Calculated properties

- amorphous SiO2 with 4.1 OH per nm², reaction C8H11O2Si* + H2 → C8H12O2Si + H* at a full inhibitor layer of trimethoxy(phenyl)silane (bound by SiPh(OMe)3 + H* → SiC8H11O2* + CH4O; 2.1 per nm²), 1.45 nm² cell, gas at 10 Pa: transition-state theory on ωB97M-V//r2SCAN+rVV10 (remark: r2SCAN+rVV10 missed its lab check on layers' densities and losses; one patch of a glass that a learned potential made; the slab has a lower form) log10(r_net / s⁻¹) per site at 150 °C, competing reactions neglected -30.3, log10(r_net / s⁻¹) per site at 250 °C, competing reactions neglected -24.1, log10(r_net / s⁻¹) per site at 350 °C, competing reactions neglected -19.9, log10(r_net / s⁻¹) per site at 450 °C, competing reactions neglected -16.8
- a free-standing (001) film of 8 cation layers cut from monoclinic (P21/c) ZrO2, with 2 × (O replaced by 2 F) on each face per 27 Å² cell: r2SCAN+rVV10 (remark: not checked against measurements) cation layer 1–2 spacing (surface layer = 1, avg. of both sides) 2.622 Å, cation layer 2–3 spacing (surface layer = 1, avg. of both sides) 2.593 Å, cation layer 3–4 spacing (surface layer = 1, avg. of both sides) 2.604 Å, cation layer 4–5 spacing (surface layer = 1, avg. of both sides) 2.605 Å